Computed values

amorphous InGaZnO4 of low density (5.24 g/cm³), O atom (bonded to 2 In and 1 Ga; 2.53 Å from the defect) at an O vacancy (charge +2; the missing O was bonded to 2 In and 2 Zn; nearest metals In at 2.4 Å, Zn at 2.4 Å, Zn at 2.5 Å, In at 2.7 Å and Ga at 3.4 Å) by LAK on r2SCAN geometries (remark: such values missed their lab check; a learned potential made the glass) → oxygen-17 quadrupolar coupling C_Q 3.85 MHz
α-calcium fluoride, Ta interstitial defect (Taᵢ) by r2SCAN with HSE06 band edges (remark: a lower state may be missing; spin-orbit coupling matters here, and is left out; less sure for a partly filled d or f shell; a charge may not be stable; the host's gap may be too narrow) → donor level (0/+1) above E_v 8.34 eV, donor level (0/+1) below E_c 1.11 eV, acceptor level (-1/0) above E_v 8.42 eV, acceptor level (-1/0) below E_c 1.03 eV
Sc(CH₃C(CH₂)CH₃)I2 on the mixed Al/Sc termination of Al₃Sc(111) by optB88-vdW//rev-vdW-DF2 (remark: the same calculation in rev-vdW-DF2 missed its lab check) → E_f (vs. Sc(s), CH₄(g), HI(g), H₂(g)) -3.07 eV
Al–Ce co-doped polar o-phase ZrO₂ (Pca2_1) with Al on 6.25% and Ce on 3.12% of cation sites, compensated by vacancies on 1.56% of O sites, no applied stress, one SQS realization with cell contents Zr₂₉Al₂CeO₆₃ by LDA (remark: not checked against measurements) → lattice parameter a 5.201 Å, cell parameter b 5.013 Å, unit-cell edge c 5.021 Å
Ru(CO)(ads) on CO-precovered Ru(0001) with a CO areal density of 7.9 × 10^14 cm⁻², in-plane cell area 1.02 nm² by rev-vdW-DF2 (remark: an adsorbed state may be short-lived) → shortest bond from adsorbate Ru to surface Ru 2.35 Å, shortest C–Ru bond length between adsorbate and surface 2.01 Å, internal Ru-C bond length of the adsorbate 2.02 Å, internal C-O bond length of the adsorbate 1.18 Å
chain-C6 adsorbed on Mo(321), chain-C6: a chain of bare carbon atoms by rev-vdW-DF2 → net atoms-in-molecules (AIM) charge of the adsorbate -3.47 e, ΔWF on adsorption, 1.11 nm² per adsorbate 0.22 eV, harmonic ν_max of the adsorbate 1334 cm⁻¹
LiAuSn (space group P6₃/mmc, hexagonal), at the r2SCAN equilibrium geometry by r2SCAN + SOC + Boltzmann transport with a constant relaxation time (remark: the same calculation in r2SCAN missed its lab check on Hall coefficients for a constant mean free path) → low-field ordinary Hall constant at 295 K for a field applied along the a direction (positive if hole-like) 1.27 ×10⁻¹⁰ m³/C, initial slope dρ_H/dB of the ordinary Hall resistivity at 295 K for B ∥ c (negative if electron-like) 6.18 ×10⁻¹⁰ m³/C, directionally averaged low-field Hall coefficient R_0 at T = 295 K 2.91 ×10⁻¹⁰ m³/C
two-HF pathway for Si–O cleavage in the SiF₃-OSi(OH)₃ model of SiO₂ in aqueous solution, 3 additional explicit water molecules, 1 M preassociated etchant, associative pathway by PBE0-D3(BJ)/SMD//B3LYP-D4 (remark: this method missed its lab check) → ΔG‡(25 °C, largest rise from reactants or any earlier minimum) 40.8 kJ/mol, common logarithm of the transition-state theory (TST) rate per bond per second with 1 molar pre-associated etchant at 25 °C 5.6
SiMe3(OH) adsorbed on Si(100)-(2×1), with one OH and one H on each dimer, and every OH on the same side of the row, adsorbed as the whole molecule, 0.85 per square nanometre by r2SCAN+rVV10 in VASP (remark: not checked against measurements) → adsorbate binding energy E_b (more negative = stronger binding) -0.85 eV
rhombohedral GeTe, Gd on Ge's site by DD-RSH-CAM + a hydrogenic model with r2SCAN's band mass (remark: spin-orbit coupling matters here, and is left out; this method missed its lab check; 4f levels left out) → donor level (0/+1) above E_v 0.55 eV, donor level (0/+1) below E_c 0.00 eV
amorphous multicomponent oxide with In, Ga and Zn cations in a mole ratio of 1:2:1, O atom (bonded to 2 Ga and 1 Zn; 2.74 Å from the defect) at an O vacancy (charge +2; the missing O was bonded to 2 In and 1 Ga; nearest metals Ga at 2.0 Å, In at 2.0 Å, In at 2.9 Å, In at 3.4 Å and Ga at 3.5 Å) by HSE06 on r2SCAN geometries (remark: such values missed their lab check; a learned potential made the glass; includes a lasting rearrangement of the glass) → oxygen-17 quadrupolar coupling C_Q 4.80 MHz
B–O bond cleavage in adsorbed BO, leaving B* and O*, on Al₃Ta(110) with Al termination by RPBE//rev-vdW-DF2 (remark: not checked against measurements) → reaction energy for separately adsorbed reactants and products 0.94 eV
Si-H cleavage by HF₂⁻(aq) in Si(SiH₃)₃-H (cluster model for Si), associative pathway, 3 additional explicit waters, etchant concentration 1 mol/L by LC-ωPBE-D3(BJ)/SMD//B3LYP-D4 (remark: this method missed its lab check) → Gibbs free energy of association of the separated reactants into the reactant complex at 25 °C 28.4 kJ/mol, free energy of TS1 with respect to the isolated reactants at 25 °C (Si–F formation with 2 H transfers) 77.8 kJ/mol, ΔG(INT) vs. separated reactants (adduct, 25 °C) 72.7 kJ/mol, free energy of the second transition state (Si–H bond breaking and hydrogen transfer) with respect to the isolated reactants at 25 °C 89.1 kJ/mol, product-complex free energy at 25 °C, referenced to the free reactants -18.3 kJ/mol
amorphous SiO₂ with a methylated surface, used as a model of SiOCH, having 2.8 Si-CH₃ and 1.4 OH per square nanometer, reaction Ru(tmm)(CO)3 → Ru(tmm)(CO)2* + CO (Ru(tmm)(CO)3 = tricarbonyl(trimethylenemethane)ruthenium) at a full inhibitor layer of HCOOH (bound by HCOOH + OH* → CHO2* + H2O; 1.4 per nm²), surface cell area 1.45 nm², p = 10 Pa by transition-state theory on rev-vdW-DF2//r2SCAN+rVV10 (remark: not checked against measurements; an unconfirmed saddle; one patch of a glass that a learned potential made; the slab may have a lower form; with estimated vibrations) → log₁₀ of the net reaction rate per surface site (s⁻¹) at 150 °C, side reactions ignored -17.1, log₁₀ of the net reaction rate per surface site (s⁻¹) at 250 °C, side reactions ignored -14.0, log₁₀ of the net reaction rate per surface site (s⁻¹) at 350 °C, side reactions ignored -11.8
gaseous bis(cyclopentadienyl)ruthenium (RuCp2), C atom (bonded to H, 2 C and Ru; one of 10 alike), molecule in vacuo by r2SCAN on r2SCAN+rVV10 geometries → ground-state Bader charge of C -0.07 e, C Bader charge (core-hole state, incl. hole charge) -1.21 e
SiC (space group P63mc), interstitial Na at the Si core of the basal 90° Shockley partial, 4H polytype, Burgers vector 1/3⟨1-100⟩, line along ⟨11-20⟩, glide plane (0001), core structure: glide set, with the double-period reconstruction, one defect per 12.3 Å of line by r²SCAN (remark: this method missed its lab check in Si) → defect–dislocation binding energy for q = +1, positive for attraction 1.92 eV